{"formula": "VIr", "case": "slab model of the (110) surface, thickness ~8 Å, Rh replacing the outermost Ir atoms", "xc": "DFT-PBEsol", "D(E) averaged from about 0.2 eV below to about 0.2 eV above EF [states/eV per atom]": 1.237, "spin polarization ratio near the Fermi energy [%]": 0.40, "highest spin moment of any atom [μB]": 0.163}
{"formula": "Nb5Te2S2", "sg": "No. 12", "xc": "DFT-PBEsol", "ρ [g/cc]": 7.806, "average nearest-neighbour interatomic distance [Å]": 2.568, "lattice parameter a [Å]": 13.62, "lattice parameter b [Å]": 3.434, "unit cell dimension c [Å]": 9.463, "angle β between the conventional lattice vectors a and c [degrees]": 131.1}